single Ir adatom on 3% biaxially tensile-strained Cu(100) by transition-state theory on PBEsol with r²SCAN+rVV10's prefactor (remark: not checked against measurements; the prefactor is assumed, and may be tenfold off) => surface exchange rate per path for the adatom at 25 °C 2e+06 s⁻¹, surface exchange rate per path for the adatom at 100 °C 3.5e+07 s⁻¹, surface exchange rate per path for the adatom at 250 °C 9.1e+08 s⁻¹, surface exchange rate per path for the adatom at 400 °C 5.6e+09 s⁻¹